DFT results

YB<sub>3</sub>O<sub>6</sub> (space group C2, no. 5); r²SCAN; ΔH<sub>f</sub>: -2.85 eV atom⁻¹
AlB2-type VB<sub>2</sub>, without spin polarization; r²SCAN; ΔH<sub>f</sub>: -0.77 eV atom⁻¹; vs measured: VB2 (P6/mmm): formation enthalpy = -48.7 kcal/mol (298 K)
Cs3Sn3SiCl13 (space group Pm); HSEsol; ΔH<sub>f</sub>: -1.48 eV atom⁻¹
CaBaP<sub>2</sub>Se<sub>6</sub> (space group P2<sub>1</sub>, no. 4); r²SCAN+rVV10; ΔH<sub>f</sub>: -1.13 eV atom⁻¹